{"formula": "hexagonal LiFe3Pt2O9", "sg": "P63/mcm", "xc": "r2SCAN+U", "calculated density [g/cm3]": 7.24, "formation energy with respect to competing phases [meV/atom]": 55}
{"formula": "monoclinic TaMo2N3", "sg": "C2/m", "xc": "r²SCAN", "maximum local moment m_max [Bohr magnetons]": 0.80, "magnetization [T]": 0.00, "abs((N_↑ − N_↓)/(N_↑ + N_↓)) at EF [%]": 0.00, "E(lowest non-FM order) − E(FM) [meV per magnetic atom]": -61.6}
{"formula": "orthorhombic Mn2Cu", "sg": "Fddd", "case": "(001)-oriented surface", "xc": "r²SCAN", "E_vac − EF [eV]": 4.73}
{"formula": "monoclinic ZnCrF4", "sg": "P21/c", "xc": "r2SCAN+U", "calculated density [g/cm3]": 4.37, "formation energy with respect to competing phases [meV/atom]": 38}
{"formula": "tetragonal NiGeWO6", "sg": "P42nm", "xc": "r2SCAN+U", "maximum local moment m_max [Bohr magnetons]": 1.69, "magnetization [T]": 0.00, "E(lowest non-FM order) − E(FM) [meV per magnetic atom]": -5}
{"formula": "AlB", "sg": "P2/m", "xc": "r²SCAN", "magnetization M [μ_B/atom]": 0.00}
{"formula": "Ti2Po", "sg": "P4/nmm", "xc": "r²SCAN", "calculated density [g/cm3]": 7.79, "formation energy with respect to competing phases [meV/atom]": 188, "cohesive energy Ec [eV atom⁻¹]": 4.05, "density of states at the Fermi level [per eV per atom]": 0.45}
{"formula": "monoclinic Gd2NbO5", "sg": "Cm", "xc": "r²SCAN", "calculated density [g/cm3]": 7.11, "formation energy with respect to competing phases [meV/atom]": 40, "cohesive energy Ec [eV atom⁻¹]": 6.99}
{"formula": "tetragonal RuVO5", "sg": "P4/n", "xc": "r2SCAN+rVV10", "mean atomic volume [Å³/atom]": 11.6}
{"formula": "Ba3SrTa2Mo2O12", "sg": "Pn-3m", "xc": "r2SCAN, by a search for non-collinear orders", "net moment μ_net with unconstrained spin directions [μB per formula unit]": 0.00}
{"formula": "tetragonal TeO2", "sg": "P43212", "xc": "r2SCAN+D4", "calculated density [g/cm3]": 6.00, "measured": "density 5.89 g/cm³ (288 to 298 K)"}
{"formula": "cubic Li8TeCl6", "sg": "Fm-3m", "xc": "r2SCAN+rVV10", "E_form [eV atom⁻¹]": -1.74}
{"formula": "tetragonal Li6MnO4", "sg": "P-42m", "xc": "r2SCAN+U", "E_form [eV atom⁻¹]": -1.94}
{"formula": "Mo2MnB2", "sg": "P4/mbm", "case": "double counting: fixed, kelvin: 600", "xc": "PBEsol+DMFT at 600 K with a fixed double counting, paramagnetic", "DMFT bandgap Eg in the PM phase [eV]": 0.0, "local magnetic moment at long times in dynamical mean-field theory [Bohr magnetons]": 2.20, "DMFT instantaneous local magnetic moment [Bohr magnetons]": 2.72}
{"formula": "tetragonal Ag5S3", "sg": "I4/m", "xc": "r2SCAN+rVV10", "E_form [eV atom⁻¹]": -0.10}
{"formula": "monoclinic Sc2MgGeP4", "sg": "P2/m", "xc": "r2SCAN+rVV10", "E_form [eV atom⁻¹]": -1.00}